DFT results

Calculations on interstitial H near the interface between nitrided SiO$_{2}$ and the polar faces of 4H-SiC (4.7 Å into the 4H-SiC from interface 2, the C face, (000-1), of 4H-SiC against nitrided SiO2, bonded to 1 C at charge +1, bonded to 4 Si at charge -1) with TASK (remark: one site in one model; a metastable level in HSE06; its depth differs with its charge; the same calculation in HSE06 missed its lab check) yield a (0/-1) charge transition level above the VBM of 4H-SiC of 0.82 eV. Calculations on a Si vacancy near the Al$_{2}$O$_{3}$/4H-SiC(0001) interface (distance 5.9 Å into the 4H-SiC layer from interface 1, 4H-SiC Si-face (0001) / Al$_{2}$O$_{3}$, site with 4 bonds to C) with HSE (remark: one site in one model; a metastable level; the defect moves or rebonds away from this site; this method missed its lab check) yield a (+1/-1) charge transition level above the VBM of 4H-SiC of 2.05 eV.